Calculations on Ga1 P1 Pd4 Zn1 (#123) with r²SCAN yield an energy of formation of -0.50 eV/atom. Calculations on Sc3Se2S2 (C2/m) with HSE yield an energy of formation of -2.06 eV/atom. Calculations on Cu3 S2 Sb1 Te2 (#35) with r²SCAN yield an energy of formation of -0.16 eV/atom. With GGA-PBEsol, we obtain for Ba2 In1 Zn1 (#225) an energy of formation of -0.28 eV/atom. Calculations on Li2MgZnAs2 (P-4m2) with GGA-PBEsol yield an energy of formation of -0.60 eV/atom. Calculations on Cl1 F1 I1 Y1 (#160) with r²SCAN+D3(BJ) yield an energy of formation of -3.02 eV/atom. Calculations on B4 Fe6 Mn1 Pd1 (#38) with r²SCAN yield an energy of formation of -0.18 eV/atom. Calculations on Ca1 Cl6 Rb1 Sb1 (#149) with HSE yield an energy of formation of -1.75 eV/atom. With r²SCAN+rVV10, we obtain for ordered Mg₀.₄Cd₀.₂Zn₀.₄Se (#119) (remark: doubtful: it includes the strain energy of another functional's geometry) an energy of formation of -1.04 eV/atom. Calculations on Al2 Co2 Ge1 (#164) with MACE-MPA-0 (machine-learned potential) yield an energy of formation of -0.41 eV/atom. With r²SCAN, we obtain for Mg3 Zr1 (#187) an energy of formation of 0.02 eV/atom. With PET-OMAD-S (machine-learned potential), we obtain for rock-salt sodium bromide an energy of formation of -1.66 eV/atom. Experiment gives it a formation enthalpy of -361 kJ/mol, or -1.87 eV/atom (cubic, 298 K). With GGA-PBEsol, we obtain for La2InGe (P4/mmm) an energy of formation of -0.65 eV/atom. Calculations on Li2BaAsP (I4mm) with revTPSS (remark: doubtful: it includes the strain energy of another functional's geometry) yield an energy of formation of -0.94 eV/atom. With LDA, we obtain for InGaSe2 (R3m) an energy of formation of -0.40 eV/atom. Calculations on Ag1 Si1 (#11) with LDA (remark: doubtful: it includes the strain energy of another functional's geometry) yield an energy of formation of 0.27 eV/atom. Calculations on Cu4 Hg1 (#87) with SCAN+rVV10 (remark: doubtful: it includes the strain energy of another functional's geometry) yield an energy of formation of 0.08 eV/atom. Calculations on Cd1 Cu2 S1 Se1 Sn1 Te2 (#8) with HSE (remark: doubtful: it includes the strain energy of another functional's geometry) yield an energy of formation of -0.40 eV/atom. With r²SCAN, we obtain for Ac1 As4 K2 La1 Li4 (#12) an energy of formation of -1.09 eV/atom. Calculations on Au1 Cu1 Ga2 S4 (#82) with GGA-PBEsol yield an energy of formation of -0.49 eV/atom. Calculations on ordered Ta₀.₂₅Nb₀.₇₅As (#5) with PET-OMAD-S (machine-learned potential) yield an energy of formation of -0.71 eV/atom. Calculations on barium zincate (#166) with r²SCAN+D4 (remark: doubtful: it includes the strain energy of another functional's geometry) yield an energy of formation of -2.15 eV/atom. Calculations on F2 O2 Sb1 Y1 (#115) with SevenNet-0 (machine-learned potential) yield an energy of formation of -2.67 eV/atom. Calculations on Ti3Cu (Pm-3n) with BEEF-vdW yield an energy of formation of -0.03 eV/atom. With r²SCAN+D3(BJ), we obtain for MgHg4Te5 (I-4m2) an energy of formation of -0.34 eV/atom. Calculations on ZrTa2C3 (Immm) with MS2 (remark: doubtful: it includes the strain energy of another functional's geometry) yield an energy of formation of -0.73 eV/atom. Calculations on K2GaBiO4 (P2/m) with GGA-PBEsol yield an energy of formation of -1.46 eV/atom. Calculations on Li1 Na1 O6 Te1 Ti1 (#146) with MACE-MPA-0 (machine-learned potential) yield an energy of formation of -2.13 eV/atom. With PET-OMAD-S+D3(BJ) (machine-learned potential), we obtain for ScBrI2 (Cm) an energy of formation of -1.48 eV/atom. Calculations on YRu2P2 (I4/mmm) with LDA yield an energy of formation of -1.12 eV/atom. With r²SCAN, we obtain for C1 Mo2 Ta1 (#194) an energy of formation of -0.05 eV/atom. With r²SCAN+rVV10, we obtain for ordered K₀.₅Na₀.₅MgSn₂O₅F (#12) an energy of formation of -2.13 eV/atom.